Simulation summary

| Compound | System | Theory | Remark | Tension-positive in-plane stress of the strain-matched bulk in the direction of the 5.28 Å cell edge [GPa] | Tension-positive in-plane stress of the strain-matched bulk at right angles to the 5.28 Å cell edge [GPa] | Absolute in-plane shear stress of the equally strained bulk along the 5.28 Å lattice vector [GPa] | Tensile surface stress along the 5.28 Å in-plane lattice vector (compression negative) [N/m] | Tension-positive surface stress at right angles to the cell's 5.28 Å side [N/m] | Absolute value of the shear surface stress τxy with x parallel to the 5.28 Å lattice vector [N/m] |
|---|---|---|---|---|---|---|---|---|---|
| a free-standing (011) film of 8 cation layers cut from monoclinic (P21/c) ZrO2 | at +3% biaxial strain, bare | r²SCAN+rVV10 | not checked against measurements | 8.74 | 7.80 | 1.05 | -2.74 | 0.91 | 0.53 |